Calculated properties

- Na3Tl3VI8 (R-3m): r2SCAN+U+rVV10 mean Bader charge (Na) 0.86 e, mean Bader charge (Tl) 0.60 e, mean Bader charge (V) 1.25 e, mean Bader charge (I) -0.70 e
- SrPd6Ga4 (P-6m2): DFT (r2SCAN) mean Bader charge (Sr) 1.41 e, mean Bader charge (Pd) -0.50 e, mean Bader charge (Ga) 0.40 e
- Ba2Pt8As (Amm2): DFT (r2SCAN) mean Bader charge (Ba) 1.35 e, mean Bader charge (Pt) -0.37 e, mean Bader charge (As) 0.24 e
- Ba2ThZrS6 (P21/c): r2SCAN+rVV10 mean Bader charge (Ba) 1.53 e, mean Bader charge (Th) 2.35 e, mean Bader charge (Zr) 2.24 e, mean Bader charge (S) -1.27 e
- Cd2UO5 (C2/c): DFT (r2SCAN) mean Bader charge (Cd) 1.36 e, mean Bader charge (U) 2.99 e, mean Bader charge (O) -1.14 e
- Ni5Rh4Cu (C2/m): DFT (r2SCAN) mean Bader charge (Ni) 0.16 e, mean Bader charge (Rh) -0.23 e, mean Bader charge (Cu) 0.16 e
- Rb5CuO2Te (P4/mmm): r2SCAN+rVV10 mean Bader charge (Rb) 0.77 e, mean Bader charge (Cu) 0.29 e, mean Bader charge (O) -1.33 e, mean Bader charge (Te) -1.48 e
- LaPt3Al2 (Cmcm): DFT (r2SCAN) mean Bader charge (La) 1.71 e, mean Bader charge (Pt) -1.93 e, mean Bader charge (Al) 2.04 e
- Ba4AlNbO8 (P21/c): DFT (r2SCAN) mean Bader charge (Ba) 1.57 e, mean Bader charge (Al) 2.53 e, mean Bader charge (Nb) 2.80 e, mean Bader charge (O) -1.45 e
- SrPaBr6 (C2/c): r2SCAN+rVV10 mean Bader charge (Sr) 1.59 e, mean Bader charge (Pa) 2.32 e, mean Bader charge (Br) -0.65 e
- LaMgSn2 (I-42m): DFT (r2SCAN) mean Bader charge (La) 1.34 e, mean Bader charge (Mg) 1.41 e, mean Bader charge (Sn) -1.38 e
- La3YPd12 (P4/mmm): DFT (r2SCAN) mean Bader charge (La) 1.47 e, mean Bader charge (Y) 1.74 e, mean Bader charge (Pd) -0.51 e